formula & space group & case & method & remark & result & lab value \\
\hline
Cr3Si-type Mo₃Pt & - & tungsten atom occupying a molybdenum lattice site, 1 in 24 & rMS-RPBEl & - & density of states within about 0.4 eV of the Fermi energy 0.996 states/eV per atom & - \\
monoclinic Zr₃Ni₂Si₄ & C2/m, no. 12 & - & HSE06 hybrid DFT & - & density of states within about 0.4 eV of the Fermi energy 0.290 states/eV per atom & - \\
hexagonal ScNi₇ & P6̄m2, no. 187 & zinc atom occupying a nickel lattice site (site 3 of 3), 1 in 21 & DFT (PBEsol) & - & density of states within about 0.4 eV of the Fermi energy 1.314 states/eV per atom; spin polarization P close to the Fermi level -30.77 %; net magnetic moment of the simulation cell (spin only) 5.366 μB; maximum local spin moment 0.413 μB & - \\
tetragonal Co₅Pt₃Pd₂ & P4/mmm, no. 123 & - & DFT (PBEsol) & - & density of states within about 0.4 eV of the Fermi energy 1.187 states/eV per atom; spin polarization P close to the Fermi level -62.94 %; maximum local spin moment 1.915 μB & - \\
VRh2Pt & Ama2 & neutral Rh vacancy (next to 4 Pt, 4 Rh and 4 V), 32-atom cell & DFT (PBEsol) & - & density of states within about 0.4 eV of the Fermi energy 0.814 states/eV per atom & - \\
La2BiO2 & I4/mmm & - & LDA+U & - & density of states within about 0.4 eV of the Fermi energy 0.167 states/eV per atom & - \\
tetragonal CaPd₆Bi & P4/mmm, no. 123 & zirconium atom occupying a calcium lattice site, 1 in 4 & HSEsol & - & density of states within about 0.4 eV of the Fermi energy 0.250 states/eV per atom & - \\
orthorhombic Y₄PdS₂ & Cmcm, no. 63 & neutral palladium vacancy, 28-atom cell & HSE06 hybrid DFT & - & density of states within about 0.4 eV of the Fermi energy 0.559 states/eV per atom & - \\
tetragonal La₂Au₃Al₄Ge & P4̄m2, no. 115 & neutral native lanthanum interstitial, 30-atom cell & DFT (PBEsol) & - & density of states within about 0.4 eV of the Fermi energy 0.352 states/eV per atom & - \\
orthorhombic Sc₆InGa₅ & Immm, no. 71 & - & WC & - & density of states within about 0.4 eV of the Fermi energy 0.617 states/eV per atom & - \\
monoclinic Ag₃Zn₄Al₂ & C2/m, no. 12 & platinum atom occupying a silver lattice site (next to 2 Ag, 4 Al and 6 Zn), 1 in 12 & rev-vdW-DF2 & - & density of states within about 0.4 eV of the Fermi energy 0.288 states/eV per atom & - \\
orthorhombic Sc₄AsSb₃ & Cmmm, no. 65 & tin atom occupying an antimony lattice site (site 2 of 2), 1 in 12 & DFT (PBEsol) & - & density of states within about 0.4 eV of the Fermi energy 0.252 states/eV per atom & - \\
monoclinic Cs₄PdPtNi₂H₁₂ & C2/m, no. 12 & - & r²SCAN+rVV10 & - & density of states within about 0.4 eV of the Fermi energy 0.148 states/eV per atom & - \\
tetragonal Mg₂In₉Sn & P4/mmm, no. 123 & - & r²SCAN+D3(BJ)-ATM & - & density of states within about 0.4 eV of the Fermi energy 0.401 states/eV per atom & - \\
Pt2AuCu & P63/mmc & Zn substituting for Cu, 25% Zn & HISS & - & density of states within about 0.4 eV of the Fermi energy 0.322 states/eV per atom & - \\
WGe2 & I4/mmm & Ni substituting for Ge, 5.56% Ni & r2SCAN meta-GGA & - & density of states within about 0.4 eV of the Fermi energy 0.345 states/eV per atom & - \\
tetragonal Zr₂Si (dizirconium silicide) & I4/mcm, no. 140 & rhenium atom occupying a silicon lattice site, 25% Re & HSEsol & - & density of states within about 0.4 eV of the Fermi energy 0.590 states/eV per atom & - \\
BaAuCu & P-6m2 & - & vdW-DF3-opt2 & doubtful & density of states within about 0.4 eV of the Fermi energy 0.398 states/eV per atom & - \\
3C-silver & - & substitutional lead impurity, 1 in 27 & DFT (PBEsol) & doubtful & density of states within about 0.4 eV of the Fermi energy 0.282 states/eV per atom & - \\
trigonal Ta₈SbS₁₅ & P3m1, no. 156 & - & MS1 & - & density of states within about 0.4 eV of the Fermi energy 0.623 states/eV per atom & - \\
tetragonal Co₃Pt₄Ni & I4/mmm, no. 139 & - & r2SCAN meta-GGA & - & density of states within about 0.4 eV of the Fermi energy 0.816 states/eV per atom; spin polarization P close to the Fermi level -61.35 %; maximum local spin moment 2.198 μB & - \\
ZrTaNi4 & F-43m & - & DFT (PBEsol) & - & density of states within about 0.4 eV of the Fermi energy 1.188 states/eV per atom & - \\
fcc iron & - & - & HISS & - & density of states within about 0.4 eV of the Fermi energy 0.530 states/eV per atom; spin polarization P close to the Fermi level -52.76 %; maximum local spin moment 3.169 μB & ordered moment = 0.7 μB (γ (fcc), for Fe, approximate, metastable γ-Fe at low temperature) \\
Sn2TiTe6 & P-31m & - & mBEEF & - & density of states within about 0.4 eV of the Fermi energy 0.735 states/eV per atom & - \\